Calculated properties

formula & system & theory & remark & log10 of the first-order rate constant in s⁻¹ for barrier crossing from the adsorbed state at 300 °C & log10 of the first-order rate constant in s⁻¹ for barrier crossing from the adsorbed state at 400 °C \\
\hline
α-cristobalite SiO$_{2}$(101) slab with 4.9 single Si–OH groups per square nanometer of surface & reaction O-H* + Ge2H6 → O-GeH3* + GeH4 (first ligand exchange; GeH3 = germyl), periodic cell with a 1.63 nm² cross section & transition-state theory on r²SCAN+rVV10 & this method missed its lab check on barriers & -5.1 & -2.7 \\